We ran PBE+rVV10L on a (112̄0) slab of hexagonal-diamond Ge (space group P6₃/mmc, no. 194) (8.0 Å slab, dangling bonds saturated with H) and found that its CBM depth below vacuum is 3.26 eV. We ran MACE-MPA-0 (machine-learned potential) on Ag₂Al₃ (space group P3̄m1, no. 164) and found that its volume is 18.4 A^3/atom. When zinc replacing silver (site 2 of 3) in Ag₅In₃ (space group P3̄m1, no. 164) (1/20 substitution) is calculated with PET-OMat-S (machine-learned potential), the substitution energy is -0.13 eV. We ran r2SCAN on a neutral aluminum antisite on the arsenic site (site 6 of 6) in AlAs₆Ga₃In₂ (space group P1, no. 1) (24-site supercell) (remark: doubtful: the moment doesn't fit the electron count, so bands are partly filled on this k-mesh) and found that its total spin moment ms of the cell is 0.761 Bohr magnetons and its largest single-site spin moment (m_max) is 0.065 Bohr magnetons. We ran PBEsol on a substitutional silver dopant in bcc Li (1/54 substitution) and found that its electronic density of states near the Fermi level (within about 0.4 eV) is 0.480 states/eV per atom. We ran LDA on alpha-SeSn (space group Pnma, no. 62) (remark: doubtful: it includes the strain energy of another functional's geometry) and found that its ΔHf is -0.41 eV per atom. As measured, it has a formation enthalpy of -21.7 kcal/mol (298 K, hot-zone calorimetry). When AuTlGa (space group Imma) is calculated with PBEsol, the electronic density of states near the Fermi level (within about 0.4 eV) is 0.338 states/eV per atom. We ran PBEsol on Al4AsP3 (space group P-43m) and found that its conduction-band effective mass is 0.29 m_0. When the neutral oxygen interstitial in PtS₄Sn (space group Imma, no. 74) (vs. pure elements, 24 atoms/cell) is calculated with MACE-MPA-0 (machine-learned potential), the defect formation enthalpy ΔHf is -0.84 eV. When a (010) slab of C54 Si₂Ti (space group Fddd, no. 70) (film 12.3 angstroms in thickness) is calculated with PBEsol, the electronic density of states near the Fermi level (within about 0.2 eV) is 0.503 states/eV per atom. When ordered CsI₀.₂₅Br₀.₇₅ (space group Pm3̄m, no. 221) is calculated with PBEsol, the volume is 49.3 A^3/atom. When a (001) slab of Hf₂MgO₅ (space group Cmcm, no. 63) (film 15.7 angstroms in thickness) is calculated with PBE, the CBM depth below vacuum is 1.83 eV.